Simulation summary

Formula, Symmetry, System, Functional, Formation energy E_f [eV]
molybdenum rhenium sulfide (Mo3ReS8), Pmm2, "point defect V_Mo^0 (site 2 of 3), 24-atom simulation cell, with respect to the elemental phases", r2SCAN+D3(BJ)-ATM, 4.93